Computed values

At the r²SCAN level, Pb2 Pd1 [I4/mcm] shows a mean density of states in a window of roughly ±0.4 eV centred on EF of 0.470 states/eV per atom. According to r²SCAN, Hf1 N2 Ti2 Zr1 [Cmmm] has a mean density of states in a window of roughly ±0.4 eV centred on EF of 0.461 states/eV per atom. According to LDA, a neutral Tl vacancy (next to 2 In, 6 Tl and 4 Y) in Y2Tl5In [I4/mmm] (32-atom cell) has a mean density of states in a window of roughly ±0.4 eV centred on EF of 0.540 states/eV per atom. At the r²SCAN level, a neutral Nb-site vacancy in Cr3Si-type Nb3Pt (32-atom cell) shows a mean density of states in a window of roughly ±0.4 eV centred on EF of 0.926 states/eV per atom. According to GGA-PBE, Au3 Co1 [Pm-3m] (remark: not the ground state; doubtful) has a mean density of states in a window of roughly ±0.4 eV centred on EF of 0.975 states/eV per atom and a spin polarisation of the electronic states near the Fermi level of -67.82 %. At the r2SCAN+rVV10 level, Bi substituting for Si in TaSiC2 [P63mc] (1 in 8) shows a mean density of states in a window of roughly ±0.4 eV centred on EF of 0.308 states/eV per atom. According to GGA-PBE, Al3 Ba3 Ge1 Si2 [R32] has a mean density of states in a window of roughly ±0.4 eV centred on EF of 0.528 states/eV per atom and an enthalpy of mixing ΔH_mix from the P-6m2 end members BaAlGe and BaAlSi of -0.115 meV atom⁻¹. According to PBE+D3(BJ), Br2 Cu1 O2 Sr2 [I4/mmm] has a mean density of states in a window of roughly ±0.4 eV centred on EF of 0.135 states/eV per atom.